Simulation summary

* TiN(001)–amorphous Al2O3–TiN(001) junction with O added at an areal density of 5.2 nm⁻², N atom (bonded to 1 N at 1.35 Å and 3 Ti at 1.94 to 2.20 Å; bonded to the added N; in the electrode's outer plane) at interstitial N (1.0 Å outside the electrode's outer plane) in a stack: r2SCAN meta-GGA (remark: one small model of the interface; the stack has a lower, rebuilt form; includes a wider rearrangement of the stack; atoms move off their sites) Bader partial charge q of nitrogen (ground state) -1.03 e
* In-Ga-Zn oxide (amorphous, 1:3:2 metal atomic ratio), in the absence of defects: r2SCAN meta-GGA (remark: such values missed their lab check; a learned potential made the glass) mean size of the quadrupole coupling C_Q of ⁶⁷Zn (highest of 6 quenched samples) 23.6 MHz, scatter (1σ) of the mean size of the quadrupole coupling C_Q of ⁶⁷Zn (over 6 quenched samples) 1.2 MHz, mean size of the quadrupole coupling C_Q of ⁷¹Ga (mean over 6 quenched samples) 16.0 MHz, mean size of the quadrupole coupling C_Q of ⁷¹Ga (lowest of 6 quenched samples) 14.4 MHz, mean size of the quadrupole coupling C_Q of ⁷¹Ga (highest of 6 quenched samples) 17.9 MHz, scatter (1σ) of the mean size of the quadrupole coupling C_Q of ⁷¹Ga (over 6 quenched samples) 1.3 MHz
* N dangling bond bonded to two Si, close to the interface of Si3N4 on (001) Si, 0.4 Å into the Si from interface 1, total charge 0, reaction: N• + H2 → N-H + H: r2SCAN+rVV10 (remark: one path at one site in one model; the released atom ends up bonded, not free; not checked against measurements) reaction energy from isolated reactants to isolated products 0.75 eV
* gaseous Fe(CO)4, name: tetracarbonyliron: PBE0-D3(BJ)//ωB97X-D3(BJ) (remark: not checked against measurements) first VDE of the corresponding monoanion 2.84 eV
* amorphous SiO2 with a surface OH density of 4.1 nm⁻², band of the skeletal bend at CH bonded to two C (mixed with the skeletal bend at C bonded to two C and Si; the 3rd highest in wavenumber of 3 such; one mode per cell) at the reacting site after the step O-H* + SiPh(OMe)3 → O-SiPh(OMe)2* + MeOH, computational cell 1.5 nm² in area: DFT (PBEsol) (remark: not checked against measurements; one small patch, and a learned potential made the glass; the product may have lower forms) out-of-plane IR intensity per cell 0.7 km/mol
* CuAu-ordered GaAlAs2 in P-4m2, tetragonal, Mo substitutional on Ga, ordered phase of the alloy: r2SCAN meta-GGA (remark: the spin is unsure) number of unpaired spins in charge state +1 2, Mo local moment for q = +1 (PAW sphere) 1.74 Bohr magnetons
* the gas-phase dissociation SiH3(NEt2) → SiH3 + NEt2: CCSD(T)//ωB97X-D3(BJ) (remark: not checked against measurements) BDE(0 K) 3.79 eV
* otherwise H-passivated Ge(001)-2×1 surface, reaction H* + Cl* → HCl(g) (recombinative desorption) at the two atoms of one dimer (Ge-H and Sn-Cl), slab model with a 2.56 nm² lateral cell: transition-state theory on HSE06-D3(BJ)//r2SCAN+rVV10 (remark: r2SCAN+rVV10 missed its lab check on barriers; the products lie above the transition state) log10(k/s⁻¹) at 300 °C -1.6, log10(k/s⁻¹) at 400 °C 0.6, log10(k/s⁻¹) at 500 °C 2.2